DFT results

r2SCAN+rVV10 predicts that Cd4SnTe5 in R-3m, No. 166 has an E_form of -0.39 eV per atom. r²SCAN predicts that Ca2TlInBr5Cl in P1, No. 1 (remark: without LO-TO splitting) has a highest optical phonon frequency at Γ of 243 1/cm. PET-OMAD-S (machine-learned potential) gives HfZr4Cu in P4/mmm (on the lattice of HfZr4Ag) (remark: without LO-TO splitting) a highest optical phonon frequency at Γ of 149 1/cm. PET-OMAD-S (machine-learned potential) gives LaBi2O4Br in P4/mmm, No. 123 (ε_[100] = -1.6%, uniaxial) a total energy per atom referenced to zero strain of 2.842 meV atom⁻¹ and a uniaxial stress (tension positive) of -3.021 GPa.